DFT results

r2SCAN predicts that CuGePS in Pca21, no. 29 has a formation energy of -0.29 eV atom⁻¹.

r2SCAN+rVV10 predicts that SrInBi in Pnma, no. 62 has a formation energy of -0.72 eV atom⁻¹.

r2SCAN predicts that Ti4C3 in Cmmm, no. 65 has a formation energy of -0.91 eV atom⁻¹.

r2SCAN gives Sc4HfN5 in I4/m a formation energy of -2.20 eV atom⁻¹.

HSE06 predicts that Be2GeSiP4 in I-4, no. 82 has a formation energy of -0.40 eV atom⁻¹.

r2SCAN+U predicts that GeMoO4 in C2/m, no. 12 has a formation energy of -1.95 eV atom⁻¹.

r2SCAN predicts that Ba6Sc2Ga4O15 in Cc, no. 9 has a formation energy of -2.80 eV atom⁻¹.

r2SCAN predicts that Rb2Ca(CO3)2 in R-3m, no. 166 has a formation energy of -2.16 eV atom⁻¹.